First-principles data

r²SCAN predicts that neutral V_N (next to 3 Al and 1 Ga) in GaAl2N2As (P1, No. 1) (24-atom cell, from the pure elements) (remark: doubtful) has an E_form of 4.18 eV. PET-OMat-S (machine-learned potential) predicts that neutral Nb_i in TaNbC2 (P-6m2, No. 187) (32-atom cell, from the pure elements) has an E_form of 3.68 eV. r²SCAN+SOC gives neutral Zr_Sb (next to 6 Sb, 3 Ti and 4 Zr) in ZrTiSb2 (P21, No. 4) (32-atom cell, from the pure elements) (remark: doubtful: it includes the strain energy of another functional's geometry) an E_form of 1.41 eV. PBEsol predicts that neutral P_Pt (next to 3 Sb) in La2Pt2SbP (P3m1, No. 156) (24-atom cell, from the pure elements) has an E_form of 1.50 eV. HSE06 predicts that neutral Pt_Mg in Mg3Y3PtSi2 (P-62m, No. 189) (27-atom cell, from the pure elements) (remark: doubtful: it includes the strain energy of another functional's geometry) has an E_form of -0.77 eV. HSE06 gives neutral V_Y in Y2HfPt3Si4 (P-4m2, No. 115) (30-atom cell, from the pure elements) (remark: doubtful: it includes the strain energy of another functional's geometry) an E_form of 4.73 eV. PET-OMat-S (machine-learned potential) gives a neutral P interstitial in Ag8P (I4/mmm) (27-atom cell, Ag-rich) (remark: doubtful: the cell, or its vacuum, may be too small for this result) an E_form of -0.06 eV. PBEsol predicts that neutral Sr_La (site 1 of 2) in Sr3La3Si4 (C2, No. 5) (30-atom cell, from the pure elements) has an E_form of 0.67 eV. PBEsol predicts that neutral Ru_Zn in RuCu3Zn4 (P4/mmm, No. 123) (32-atom cell, from the pure elements) has an E_form of 1.01 eV. HSE06 gives neutral Ni_Hf (14-fold site) in HfPdNiAl (P-6m2, No. 187) (32-atom cell, from the pure elements) (remark: doubtful: it includes the strain energy of another functional's geometry) an E_form of 2.91 eV. PBEsol predicts that neutral P_Ga (next to 1 N) in Ga2Al2NP3 (P3m1, No. 156) (32-atom cell, from the pure elements) (remark: doubtful) has an E_form of 1.75 eV. PBEsol gives neutral V_Ge in La5Co2Ge (Fmmm, No. 69) (32-atom cell, from the pure elements) an E_form of 2.45 eV. MACE-MPA-0 (machine-learned potential) gives neutral K_i in KAgRuCl6 (P312, No. 149) (27-atom cell, from the pure elements) an E_form of -3.06 eV. PET-OMAD-S (machine-learned potential) predicts that neutral V_C (site 1 of 5) in ZrWTi3C5 (R3m, No. 160) (40-atom cell, from the pure elements) has an E_form of 0.82 eV. r²SCAN gives a neutral Pt-on-Co antisite in Co2PtNi (I4/mmm) (36-atom cell, from the pure elements) an E_form of 0.09 eV. r²SCAN predicts that neutral V_Se (site 5 of 5) in a sheet of TiSn4Se10 (30-atom cell, from the pure elements) has an E_form of 1.38 eV. r²SCAN+SOC predicts that neutral Mg_i in Mg2Rh2Zn (P4/mbm, No. 127) (40-atom cell, from the pure elements) (remark: doubtful: it includes the strain energy of another functional's geometry) has an E_form of -0.22 eV. r²SCAN predicts that neutral N_i in Y2AgGe2 (P4/mbm, No. 127) (30-atom cell, from the pure elements) has an E_form of -1.36 eV. LDA gives neutral V_Si (site 7 of 8) in GeSi4C2 (Cm, No. 8) (42-atom cell, from the pure elements) (remark: doubtful: it includes the strain energy of another functional's geometry) an E_form of 2.23 eV. vdW-DF2 gives neutral V_Sn (site 1 of 3) in Ba2Pd3AuSn4 (P-4m2, No. 115) (30-atom cell, from the pure elements) (remark: doubtful: it includes the strain energy of another functional's geometry) an E_form of 0.50 eV. PBEsol gives neutral V_Si in YOs2Si2 (I4/mmm, No. 139) (25-atom cell, from the pure elements) an E_form of 4.50 eV. PBEsol predicts that neutral Ga_N in Zr4GaPN2 (P-6m2, No. 187) (32-atom cell, from the pure elements) has an E_form of 5.48 eV. rVV10 predicts that neutral V_Se (site 5 of 6) in Hf4SSe6Te (P3m1, No. 156) (36-atom cell, from the pure elements) has an E_form of 3.55 eV. PBEsol gives neutral Ta_Ru (site 2 of 3) in Ti2Ta2Ru3Cu (R3m, No. 160) (32-atom cell, from the pure elements) (remark: doubtful) an E_form of 0.68 eV.